| compound | case | functional | shortest F(adsorbate)-Cu(surface) bond length [Å] |
|---|---|---|---|
| atomic F adsorbed on Cu(100), with half a layer of Cl in fourfold hollows (c(2×2)) | at an adsorbate coverage of 0.99 per square nanometre | rev-vdW-DF2 | 2.13 |